{"formula": "CuBe2BS4", "sg": "Pmn21", "xc": "DFT-HSE06", "κph(300 K) along a from HSE06 Boltzmann transport calculations [W/(m·K)]": 17.03, "lattice thermal conductivity along the b axis at 300 K from the Boltzmann transport equation with HSE06 [W/(m·K)]": 16.12, "lattice thermal conductivity along the c axis at 300 K (BTE, HSE06) [W/(m·K)]": 19.24, "phonon mean free path at which the normalized cumulative κL reaches 0.5 (BTE with HSE06, T = 300 K) [nm]": 309.6, "orientation-averaged phonon thermal conductivity at 300 K excluding phonon-isotope scattering (BTE with the HSE06 hybrid functional) [W/(m·K)]": 17.71, "relative contribution of four-phonon processes to the scattering of heat-carrying modes at 300 K, from the Boltzmann transport equation with HSE06 [%]": 5.1}